First-principles data

| crystal | space group | case | method | result |
|---|---|---|---|---|
| Na2TaNbO6 | Fm-3m | - | WC | theoretical bandgap energy 1.81 eV |
| WBa<sub>3</sub>O<sub>6</sub> | Fm-3m | - | GGA-PBE | theoretical direct band gap 2.796 eV |
| AlGaAs<sub>2</sub> | P-4m2 | - | GGA-PBEsol | compression modulus 71 GPa |
| Cu<sub>2</sub>NF | P-4m2 | at 10 GPa | r2SCAN+rVV10 | electronic DOS in a window of about ±0.2 eV centered on the Fermi energy 0.293 states/eV per atom; ⟨v<sub>F</sub>⟩ 3.770 10⁵ m/s |